Relaxed structures from a DFT study of a Si vacancy near the interface of SiO2 on 4H-SiC(11-20)

They can include metastable forms and reference structures, such as a clean host or a free molecule. Learned potentials proposed many of the starting structures, and made any amorphous part.

A periodic cell (C160H8O114Si211, charge -1, net moment 1 μB), relaxed in HSE06:
493
Lattice="10.6618 10.0772 0 -10.6618 10.0772 0 0.455 0.5969 26.1351" pbc="T T T"
C -2.51 2.406 0.507
C -2.556 12.176 0.545
C -4.252 9.505 0.614
Si -7.929 10.236 0.613
C 2.842 12.128 0.6
C -7.842 12.173 0.588
C -6.137 7.064 0.654
Si -4.335 7.599 0.663
Si 2.82 10.224 0.678
Si -2.547 10.27 0.739
Si 4.563 15.244 0.725
Si 1.014 2.638 0.788
C 0.931 4.533 0.804
C -4.346 4.569 0.822
Si -0.748 5.34 0.808
Si 4.62 5.255 0.763
C -0.585 7.211 0.757
C 4.684 7.197 0.804
C -9.669 9.521 0.76
C 1.099 9.502 0.776
Si 1.036 12.69 0.775
Si -4.33 12.811 0.772
Si 6.345 12.75 0.772
C 0.928 14.576 0.781
C -4.314 14.689 0.798
Si -0.751 15.403 0.815
C -0.603 17.233 0.788
Si 1.206 7.662 0.93
Si 1.148 17.748 0.91
C 6.075 7.978 1.206
Si -1.633 2.687 2.145
Si 0.037 0.15 2.246
C -3.396 7.086 2.217
C 7.121 7.217 2.196
Si -6.96 7.705 2.249
Si -1.614 7.753 2.243
C -7.019 9.613 2.181
C -1.649 9.642 2.246
Si -5.236 10.221 2.151
Si 0.124 10.238 2.241
C 5.506 11.965 2.232
Si 3.735 12.681 2.19
Si -6.966 12.754 2.187
Si -1.655 12.809 2.153
C 3.691 14.585 2.243
Si -1.681 17.92 2.223
C 0.124 2.045 2.275
C -1.635 4.61 2.29
C 3.694 4.57 2.254
Si -3.415 5.192 2.31
Si 1.909 5.154 2.313
Si 3.694 7.705 2.328
C 3.654 9.589 2.26
C 9.009 9.638 2.311
Si 5.487 9.965 2.269
C -5.202 12.116 2.256
C 0.114 12.125 2.265
C -1.67 14.707 2.285
Si 1.909 15.214 2.288
Si -3.451 15.371 2.283
C 1.972 7.016 2.424
C 1.978 17.093 2.376
C -4.319 9.605 3.716
Si -7.88 10.235 3.747
Si 8.147 10.238 3.748
C -7.867 12.134 3.742
C 2.798 12.121 3.749
C 8.142 12.143 3.736
C -2.535 12.155 3.728
Si 1.006 2.664 3.8
C -4.323 4.529 3.807
C 1.014 4.548 3.837
Si -0.755 5.2 3.818
Si 4.571 5.199 3.808
C -6.056 7.083 3.769
C -0.754 7.105 3.799
C 4.599 7.093 3.836
Si -4.29 7.717 3.757
Si 6.372 7.719 3.846
C -9.636 9.602 3.778
C 1.019 9.601 3.786
Si 2.795 10.234 3.789
Si -2.547 10.262 3.764
Si 1.013 12.748 3.796
Si 6.363 12.692 3.772
Si -4.314 12.766 3.778
C 1.006 14.626 3.819
C -4.316 14.662 3.807
Si -0.768 15.291 3.812
Si 4.576 15.253 3.777
C -0.788 17.172 3.783
Si 1.002 17.793 3.819
Si 1.023 7.71 3.854
C 6.364 9.581 3.852
Si 0.122 0.149 5.313
C 0.126 2.045 5.336
Si -1.649 2.674 5.294
C -1.648 4.566 5.34
C 3.681 4.563 5.335
Si -3.426 5.182 5.327
C -3.419 7.086 5.304
Si -6.974 7.714 5.298
Si -1.65 7.721 5.321
Si 3.687 7.716 5.347
C -6.975 9.605 5.289
C -1.661 9.614 5.307
C 3.678 9.603 5.33
C 9.005 9.616 5.345
Si -5.205 10.237 5.278
Si 0.121 10.236 5.319
Si 5.458 10.232 5.337
C -5.2 12.133 5.313
C 0.124 12.125 5.329
C 5.458 12.122 5.325
Si -6.982 12.751 5.293
Si -1.649 12.761 5.295
Si 3.685 12.75 5.297
C -1.648 14.641 5.339
C 3.681 14.64 5.317
Si -3.42 15.272 5.343
Si 1.905 15.273 5.334
C 1.909 17.166 5.343
Si -1.641 17.809 5.325
Si 1.907 5.192 5.352
C 1.912 7.089 5.376
C 7.258 7.079 5.357
C -6.085 7.092 6.836
Si -4.311 7.716 6.834
C -4.316 9.607 6.827
Si -7.869 10.234 6.832
Si -2.543 10.241 6.842
C -7.87 12.129 6.836
C -2.541 12.134 6.841
C 2.789 12.132 6.84
C 8.121 12.135 6.848
Si 4.573 15.275 6.848
Si 1.012 2.674 6.864
C -4.315 4.567 6.866
C 1.017 4.565 6.883
Si -0.758 5.199 6.864
Si 4.575 5.196 6.864
C -0.756 7.097 6.86
C 4.582 7.09 6.87
Si 1.019 7.719 6.884
Si 6.357 7.719 6.869
C -9.642 9.607 6.86
C 1.01 9.609 6.863
C 6.346 9.606 6.875
Si 2.787 10.238 6.855
Si 8.125 10.239 6.859
Si -4.318 12.754 6.853
Si 1.013 12.757 6.863
Si 6.346 12.754 6.855
C -4.314 14.64 6.872
C 1.018 14.643 6.871
Si -0.756 15.28 6.861
C -0.748 17.173 6.864
Si 1.024 17.797 6.867
C 0.122 2.058 8.411
Si -1.654 2.682 8.385
C -1.645 4.572 8.396
C 3.685 4.566 8.399
Si -3.42 5.202 8.39
Si 1.911 5.199 8.409
C -3.417 7.097 8.375
C 1.915 7.096 8.412
C 7.251 7.095 8.399
Si -6.97 7.718 8.368
Si -1.644 7.723 8.387
Si 3.69 7.718 8.391
C -6.98 9.606 8.374
C -1.655 9.612 8.383
C 3.677 9.607 8.394
C 9.012 9.612 8.401
Si -5.207 10.238 8.37
Si 0.12 10.244 8.395
Si 5.455 10.239 8.396
C -5.208 12.132 8.393
C 0.12 12.137 8.408
C 5.453 12.135 8.399
Si -6.986 12.754 8.373
Si -1.654 12.761 8.383
Si 3.677 12.757 8.375
C -1.644 14.648 8.394
C 3.686 14.645 8.388
Si -3.418 15.278 8.397
Si 1.912 15.279 8.398
C 1.919 17.173 8.398
Si -1.637 17.801 8.391
Si 0.125 20.318 8.392
C -4.305 4.573 9.931
C 1.025 4.572 9.949
Si -0.749 5.204 9.92
Si 4.581 5.199 9.928
C -6.071 7.093 9.893
C -0.742 7.1 9.92
C 4.59 7.093 9.912
Si -4.299 7.723 9.906
Si 1.028 7.726 9.937
Si 6.364 7.723 9.922
C -9.65 9.617 9.935
C -4.319 9.613 9.912
C 1.007 9.618 9.937
C 6.342 9.613 9.933
Si -7.874 10.237 9.909
Si -2.545 10.244 9.914
Si 2.784 10.239 9.923
Si 8.12 10.243 9.925
C -7.879 12.13 9.904
C -2.548 12.138 9.923
C 2.781 12.131 9.904
C 8.115 12.138 9.928
Si -4.323 12.759 9.932
Si 1.008 12.763 9.947
Si 6.34 12.761 9.935
C -4.306 14.647 9.936
C 1.026 14.65 9.94
Si -0.748 15.282 9.918
Si 4.582 15.277 9.917
C -0.739 17.176 9.924
Si 1.031 17.803 9.925
Si 1.009 2.684 9.95
C -3.381 7.103 11.435
C 7.281 7.102 11.446
Si -6.957 7.711 11.417
Si 3.702 7.711 11.432
C -6.985 9.601 11.446
C -1.658 9.621 11.45
Si -5.222 10.25 11.444
Si -6.999 12.755 11.43
Si 3.663 12.756 11.429
C 0.107 2.079 11.515
Si -1.663 2.689 11.459
C -1.63 4.577 11.453
C 3.693 4.56 11.464
Si -3.406 5.206 11.456
Si 1.927 5.207 11.478
C 1.928 7.102 11.466
Si -1.612 7.734 11.452
C 3.674 9.602 11.46
C 9.005 9.62 11.46
Si 0.115 10.257 11.472
Si 5.439 10.251 11.457
C -5.223 12.141 11.476
C 5.439 12.143 11.479
C 0.105 12.156 11.51
Si -1.664 12.767 11.456
C 3.694 14.638 11.453
C -1.631 14.654 11.452
Si -3.407 15.283 11.461
Si 1.928 15.285 11.468
C 1.931 17.179 11.452
Si -1.611 17.811 11.456
Si 0.118 20.334 11.472
C -6.006 7.035 12.885
C 4.65 7.036 12.902
Si -4.276 7.742 12.941
Si 6.383 7.741 12.95
C -7.932 12.112 12.91
C 2.728 12.113 12.908
C -4.284 4.572 13.011
Si -0.712 5.233 12.961
Si 4.596 5.159 13.003
C -0.707 7.115 12.996
Si 1.074 7.746 13.012
C -4.357 9.631 12.975
C 0.996 9.621 13.008
C 6.303 9.632 12.987
Si -7.897 10.233 12.976
Si -2.58 10.229 12.977
Si 2.761 10.234 12.986
Si 8.082 10.228 12.986
C -2.583 12.125 12.988
C 8.08 12.125 12.991
Si -4.336 12.765 13.028
Si 6.326 12.766 13.029
C -4.286 14.648 13.016
C 1.079 14.699 13.04
Si 4.598 15.237 12.989
Si -0.713 15.309 12.96
C -0.704 17.191 12.997
Si 1.076 17.822 12.997
C 0.999 19.698 13.006
Si 1.012 2.723 13.063
C 1.079 4.622 13.051
Si 1.011 12.802 13.056
Si -1.69 2.736 14.432
Si -6.795 7.686 14.378
Si 3.86 7.69 14.395
Si -7.096 12.675 14.428
Si 3.566 12.679 14.423
Si -1.688 12.812 14.431
C -1.627 4.617 14.467
Si -3.377 5.309 14.483
C -3.4 7.169 14.492
C 2.077 7.214 14.536
C 7.263 7.167 14.494
Si -1.641 7.707 14.513
C -6.943 9.528 14.464
C 3.712 9.532 14.481
C -1.676 9.562 14.458
C 8.988 9.56 14.466
Si 0.033 10.221 14.505
Si 10.698 10.216 14.509
C -1.627 14.692 14.467
Si -3.378 15.384 14.488
C 2.085 17.286 14.506
Si -1.638 17.781 14.517
C 0.054 2.04 14.597
C 3.723 4.501 14.588
Si 1.992 5.332 14.595
Si -5.218 10.228 14.559
Si 5.441 10.233 14.566
C -5.309 12.124 14.555
C 0.056 12.119 14.587
C 5.352 12.128 14.556
C 3.723 14.581 14.57
Si 1.993 15.409 14.579
H -2.171 9.936 15.361
H 8.496 9.933 15.371
H -7.787 12.166 15.629
H 2.875 12.176 15.626
O -5.898 7.281 15.719
O 4.764 7.284 15.731
O -4.232 5.019 15.843
O 0.958 5.068 15.821
O -0.961 6.933 15.837
O -7.606 9.491 15.766
O -4.462 9.482 15.815
O 3.057 9.494 15.789
O 6.199 9.486 15.819
O -4.23 15.092 15.85
O 0.962 15.143 15.806
O -0.96 17.003 15.84
Si -0.647 5.327 15.897
O 0.559 9.469 15.857
O -5.184 12.773 15.851
O 5.47 12.782 15.85
Si -0.643 15.397 15.896
Si 1.798 18.483 15.927
O 0.563 19.527 15.855
O 0.316 2.444 15.987
Si -4.365 7.839 15.961
Si 6.299 7.843 15.956
Si 1.79 8.422 15.961
O -2.21 12.427 15.954
O 8.439 12.435 15.952
O 0.33 12.519 15.974
Si -5.669 14.359 15.981
Si 4.987 14.37 15.964
Si -1 2.834 16.931
Si -0.98 12.897 16.927
O -1.071 4.451 17.202
O -1.055 14.515 17.202
O 1.737 17.656 17.299
O 4.377 4.602 17.425
O -3.722 7.537 17.426
O 6.955 7.538 17.408
O 1.695 7.65 17.367
O 4.351 14.705 17.395
O -1.033 2.122 18.34
O -0.99 12.167 18.33
Si 7.198 8.148 18.898
Si -3.479 8.174 18.911
Si 1.802 17.901 18.888
Si 1.77 7.843 18.966
O -2.022 8.894 18.974
O 8.661 8.858 18.973
Si -6.082 14.369 18.989
Si 4.574 14.376 18.951
O -7.286 8.072 19.168
O 3.347 8.087 19.239
O -4.767 9.13 19.154
O 5.905 9.089 19.177
O 4.014 12.914 19.249
O 0.709 19.064 19.188
O -6.612 12.899 19.3
O 6.152 14.402 19.281
O 0.657 8.957 19.361
O -4.521 14.428 19.368
O 3.767 10.469 19.648
O -6.946 10.458 19.654
O 1.454 16.61 19.806
Si -1.343 2.137 19.92
O 3.759 5.334 19.88
O 1.444 6.534 19.866
Si -6.22 9.062 19.855
Si 4.455 9.059 19.89
Si -1.334 12.226 19.903
O 3.78 15.42 19.864
Si -0.717 19.31 19.915
Si -0.802 9.244 20.006
O -3.468 7.137 20.139
O 7.198 7.057 20.07
Si 3.328 11.864 20.233
O 1.737 12.099 20.235
O -2.878 12.57 20.164
O 7.772 12.553 20.221
O 1.751 2.049 20.26
Si -7.326 11.857 20.273
O 9.732 10.749 20.396
O -0.96 10.776 20.452
Si 6.884 13.838 20.612
O -0.472 3.216 20.738
O -0.465 13.318 20.705
Si -3.764 13.815 20.662
Si 2.509 5.743 20.807
Si 2.501 15.814 20.763
Si 1.017 3.025 21.316
O -2.892 4.925 21.265
Si 1.015 13.092 21.289
O -2.891 14.982 21.331
O -0.618 18.479 21.289
O 1.752 4.457 21.401
O -0.905 8.46 21.403
O -6.048 8.67 21.409
O 1.767 14.516 21.361
O 4.626 8.691 21.453
Si -3.418 16.487 21.547
Si -3.459 6.398 21.577
O 5.748 13.53 21.703
O -6.903 11.909 21.825
O 3.746 11.951 21.787
O -4.826 13.374 21.77
O 3.106 6.621 22.033
O 3.057 16.703 21.997
O -4.963 6.415 22.177
O 5.76 6.456 22.203
Si -6.232 7.396 22.387
Si 4.471 7.409 22.434
O -2.393 17.197 22.549
Si 5.056 12.394 22.598
O -2.498 7.015 22.711
O 6.097 11.179 22.66
Si -5.634 12.353 22.703
Si -1.435 18.482 22.672
O 1.063 2.354 22.792
Si -1.645 8.375 22.83
O 8.318 9.741 22.782
O 1.026 12.408 22.763
O -4.731 11.072 23.026
O -2.681 9.566 23.148
Si 7.309 10.7 23.6
O -6.279 7.91 23.91
Si -3.447 10.742 23.948
O -0.422 18.367 23.93
O -0.619 3.769 24.017
O 4.424 7.907 23.964
O -0.506 8.301 23.979
O -2.497 12.053 23.961
O 4.61 12.921 24.048
O 8.11 12.014 24.093
O -6.115 13.072 24.052
O -0.577 13.838 24.095
Si 0.878 3.181 24.17
Si 0.898 13.189 24.171
O 2.284 14.041 24.339
O 2.233 4.086 24.357
O -3.055 4.551 24.419
O -3.04 14.552 24.436
O 6.533 9.805 24.723
Si -1.99 3.307 24.775
Si -1.967 13.337 24.786
O 7.376 7.259 25.058
Si 3.689 13.688 25.132
Si 3.641 3.735 25.155
Si -6.731 8.359 25.386
Si -0.335 8.967 25.436
O -4.171 10.467 25.396
Si -2.898 5.761 25.518
O -3.24 7.382 25.472
Si 4.072 8.399 25.459
O -6.824 9.996 25.484
O 3.951 10.034 25.539
O 4.336 15.129 25.535
Si -2.9 15.815 25.458
Si -0.436 18.926 25.463
O 0.783 2.491 25.626
O 4.317 5.165 25.588
O 1.005 9.922 25.56
O -1.492 10.093 25.565
O 0.802 12.493 25.634
O 0.698 20.099 25.636
O -1.284 5.675 25.689
Si 7.302 8.774 25.705
O 8.755 9.466 25.673
H 6.064 12.866 25.731
H -4.647 12.966 25.745
O -1.299 15.719 25.705
O 2.432 17.857 25.697
O 2.606 7.751 25.811
H 1.897 15.581 26.042
H 1.912 5.533 26.071
